First-principles data

compound; functional; remark; trap level E_t − E_v (2-/-) [eV]; trap depth E_c − E_t (2-/-) [eV]; absolute (-1/-2) transition level (vacuum level = 0) [eV]
an adatom of O on free-standing monolayer SnO; r2SCAN+rVV10+SOC; "at one charge the adatom has sunk in, nearly as a split interstitial; one charge is never the lowest in HSE06 (negative U); such values missed their lab check"; 2.17; 1.24; -3.70